First-principles data

| Formula | Symmetry | System | Theory | Remark | Result |
|---|---|---|---|---|---|
| orthorhombic Ge$_6$MoZr$_2$ | C222 | - | rVV10 | - | near-Fermi-level density of states (DOS, window half-width ≈ 0.4 eV) 0.332 states/eV per atom |
| rhombohedral C$_3$Mo$_2$Ti$_2$ | R$\bar{3}$m | neutral titanium vacancy, 28-atom supercell | r²SCAN+D3(BJ)-ATM | - | near-Fermi-level density of states (DOS, window half-width ≈ 0.4 eV) 0.319 states/eV per atom |
| monoclinic P$_6$Sc$_5$Zr | C2/m | neutral scandium antisite on the phosphorus site (site 2 of 2), 36-atom supercell | GGA-PBEsol | - | near-Fermi-level density of states (DOS, window half-width ≈ 0.4 eV) 0.353 states/eV per atom |
| orthorhombic LaPPd$_2$Sb | Cmme | - | GGA-PBEsol | - | near-Fermi-level density of states (DOS, window half-width ≈ 0.4 eV) 0.370 states/eV per atom |
| tetragonal SbSc$_5$Te$_4$ | I4/m | neutral interstitial carbon, 30-atom supercell | DFT-LDA | - | near-Fermi-level density of states (DOS, window half-width ≈ 0.4 eV) 0.610 states/eV per atom |
| hexagonal Ni$_6$PtSn | P$\bar{6}$m2 | - | r²SCAN | - | near-Fermi-level density of states (DOS, window half-width ≈ 0.4 eV) 1.095 states/eV per atom; spin polarisation near the Fermi level -56.58 %; maximum atom-resolved spin moment 0.569 μB |
| Mo3VS6Se2 | Pm | neutral Se vacancy (next to 1 Mo and 2 V), 24-atom cell | GFN1-xTB (tight binding) | doubtful: it relaxed to a cell whose proportions differ from the given one's by over 8% | near-Fermi-level density of states (DOS, window half-width ≈ 0.4 eV) 0.666 states/eV per atom |
| orthorhombic NiScSi$_3$ | Cmmm | - | r²SCAN | - | near-Fermi-level density of states (DOS, window half-width ≈ 0.4 eV) 0.237 states/eV per atom |
| hexagonal Au$_3$Ga$_2$Pd$_3$ | P$\bar{6}$2m | - | GGA-PBEsol | - | near-Fermi-level density of states (DOS, window half-width ≈ 0.4 eV) 0.368 states/eV per atom |
| tetragonal Co$_2$CuTi$_2$ | P4/mbm | - | HSEsol | - | near-Fermi-level density of states (DOS, window half-width ≈ 0.4 eV) 0.447 states/eV per atom |
| tetragonal Al$_4$CuPd$_2$ | P4/mmm | germanium substituting for aluminum, site fraction 1/16 | GGA-PBEsol | - | near-Fermi-level density of states (DOS, window half-width ≈ 0.4 eV) 0.290 states/eV per atom |
| monoclinic C$_7$HfNb$_2$Ta$_4$ | C2/m | neutral tantalum antisite on the niobium site, 28-atom supercell | r²SCAN+SOC | - | near-Fermi-level density of states (DOS, window half-width ≈ 0.4 eV) 0.293 states/eV per atom |
| Zr2SiGe | Pmc21 | - | DFT-LDA | - | near-Fermi-level density of states (DOS, window half-width ≈ 0.4 eV) 0.316 states/eV per atom |
| tetragonal Ge$_3$NiTi$_4$ | I4/mcm | - | r²SCAN | - | near-Fermi-level density of states (DOS, window half-width ≈ 0.4 eV) 0.706 states/eV per atom; spin polarisation near the Fermi level -6.03 %; maximum atom-resolved spin moment 0.634 μB |
| MAX-phase CGaMo$_2$ | - | zinc substituting for gallium, site fraction 1/8 | r²SCAN+SOC | - | near-Fermi-level density of states (DOS, window half-width ≈ 0.4 eV) 0.542 states/eV per atom |
| orthorhombic AsIn$_4$N$_2$Sb | Pmm2 | neutral arsenic vacancy, 32-atom supercell | PBEsol+D3 | - | near-Fermi-level density of states (DOS, window half-width ≈ 0.4 eV) 0.191 states/eV per atom |
| cubic P$_3$Sc$_4$Se | Pm$\bar{3}$m | - | DFT-LDA | - | near-Fermi-level density of states (DOS, window half-width ≈ 0.4 eV) 0.231 states/eV per atom |
| HfTi3C2Si2 | Pm | neutral C vacancy (next to 1 Hf and 5 Ti), 32-atom cell | HSE | - | near-Fermi-level density of states (DOS, window half-width ≈ 0.4 eV) 0.382 states/eV per atom |
| hexagonal TaZn$_3$ | P6$_3$/mmc | niobium substituting for tantalum (site 2 of 2), site fraction 1/12 | vdW-DF2 | - | near-Fermi-level density of states (DOS, window half-width ≈ 0.4 eV) 0.364 states/eV per atom |
| tetragonal AgTi$_{12}$Zn$_3$ | P4/mmm | neutral zinc vacancy (site 2 of 2), 32-atom supercell | HSE | - | near-Fermi-level density of states (DOS, window half-width ≈ 0.4 eV) 0.958 states/eV per atom |
| Zr2Ni3CuGa2 | P3m1 | Pb substituting for Ga (next to 3 Cu and 3 Ni), 1 in 8 | HSE | - | near-Fermi-level density of states (DOS, window half-width ≈ 0.4 eV) 0.413 states/eV per atom |
| BaCaCuBiO5 | P4mm | Cl substituting for O (4-fold site), 1 in 20 | r²SCAN+D3(BJ)-ATM | - | near-Fermi-level density of states (DOS, window half-width ≈ 0.4 eV) 0.153 states/eV per atom; spin polarisation near the Fermi level -14.46 %; maximum atom-resolved spin moment 0.471 μB |
| monoclinic ordered Cd$_{0.8}$Hg$_{0.2}$O | C2/m | - | r²SCAN | - | near-Fermi-level density of states (DOS, window half-width ≈ 0.4 eV) 0.310 states/eV per atom |
| tetragonal AuInMg$_2$ | P4/mmm | neutral gold vacancy, 32-atom supercell | SOGGA | - | near-Fermi-level density of states (DOS, window half-width ≈ 0.4 eV) 0.353 states/eV per atom |